Simulation summary

Formula; Space group; System; Theory; Bader charge of Ni (in the lowest state) [e]; Magnetic moment of Ni (in the lowest state) [μB]; Relaxation volume (in the lowest state) [Å³]; Shortest Ni-C distance (in the lowest state) [Å]
cubic NbC; Fm-3m; Ni diffusion via vacancies, on Nb's site, paired with a vacancy of Nb; r²SCAN; 0.82; 1.13; -5.6; 2.14